monoclinic hafnia, La–Cu complex (La_{Hf}–Cu_{i}), overall spin moment 1 μB when the defect charge is -1, 0 μB when it is -2 by HISS (remark: one charge is never the lowest (negative U); this method missed its lab check) → trap level Et − Ev (1-/2-) 5.57 eV, trap depth Ec − Et (1-/2-) 1.01 eV
monoclinic ZrO2 (P21/c), Ge on Zr's site next to Nb on Zr's site, in its lowest form at each charge by r²SCAN (remark: its two charges lie on unlike sites or axes; not checked against measurements) → trap level Et − Ev (1-/2-) 3.57 eV, pressure dependence of the (-1/-2) level above EV, d(ET − EV)/dP 23 meV/GPa, pressure coefficient of EC − ε(-1/-2) -22 meV/GPa
wurtzite aluminum nitride (P6_3mc, hexagonal), Al-on-N antisite defect (AlN), overall spin moment 1 μB when the defect charge is -1, 0 μB when it is -2 by r²SCAN (remark: this method missed its lab check) → trap level Et − Ev (1-/2-) 4.17 eV, trap depth Ec − Et (1-/2-) 0.74 eV
Cr adatom on freestanding monolayer 1T-SnS2 by r²SCAN+rVV10 (remark: the adatom has sunk in, nearly as a split interstitial; such values missed their lab check) → trap level Et − Ev (1+/0) 1.05 eV, trap depth Ec − Et (1+/0) 0.90 eV, vacuum-referenced (+1/0) charge transition level -6.06 eV
zinc-blende CdS (F-43m), Te on S's site by HSE06 (remark: a charge may not be stable) → trap level Et − Ev (2+/0) 0.04 eV, trap depth Ec − Et (2+/0) 2.07 eV
Pt adatom on freestanding monolayer 1T-PtS2 by rev-vdW-DF2 (remark: at one charge the adatom has sunk in, nearly as a split interstitial; such values missed their lab check) → trap level Et − Ev (1-/2-) 2.49 eV, trap depth Ec − Et (1-/2-) -0.73 eV, vacuum-referenced (-1/-2) charge transition level -4.07 eV
cubic yttria (Ia-3, cubic), Bi on the Y site (BiY), Y site, CN = 6 (O), d_avg = 2.28 Å, M = 1 μB (q = -1), 0 μB (q = -2), metastable at q = -1 by HSE06 (remark: one charge is never the lowest (negative U)) → trap level Et − Ev (1-/2-) 4.41 eV, trap depth Ec − Et (1-/2-) 1.25 eV
cristobalite-like GeSe2 (I-42d), interstitial Mo by r²SCAN+rVV10 with HSE06 band edges (remark: a lower state may be missing; less sure for a partly filled d or f shell; an unsure finite-size correction) → trap level Et − Ev (3+/2+) 0.41 eV, trap depth Ec − Et (3+/2+) 1.97 eV
interstitial W impurity in hydrogenated silicon nitride dielectric (amorphous SiN:H, [H] = 20 at.%), averaged over cells with only the lowest-energy site of each counted by DD-PBE0 on r²SCAN geometries (remark: not checked against measurements; the glass is a bond-switching model; the guest binds to a flaw of the glass in some cells) → trap level Et − Ev (4+/2+) 1.17 eV
ζ-niobium(V) oxide, Ag on the Nb site (AgNb) by r²SCAN with HSE06 band edges (remark: less sure for a partly filled d or f shell; the host's gap is unsure) → trap level Et − Ev (5+/3+) 1.18 eV, trap depth Ec − Et (5+/3+) 2.88 eV, trap level Et − Ev (3+/1-) 1.47 eV, trap depth Ec − Et (3+/1-) 2.59 eV, trap level Et − Ev (1-/2-) 1.53 eV, trap depth Ec − Et (1-/2-) 2.53 eV
β-molybdenum disilicide, Mn interstitial (Mn_{i}) by HSE06 (remark: an unsure finite-size correction; a lower state may be missing; less sure for a partly filled d or f shell; a charge may not be stable; this method missed its lab check) → trap level Et − Ev (1-/2-) 0.49 eV, trap depth Ec − Et (1-/2-) 0.05 eV
Al3YN4 (Cm, monoclinic), Rh on the Y site (RhY), alloy with ordered site occupancies by HSE06 (remark: less sure for a partly filled d or f shell; the host's gap may be too narrow) → trap level Et − Ev (1-/2-) 3.39 eV, trap depth Ec − Et (1-/2-) 0.34 eV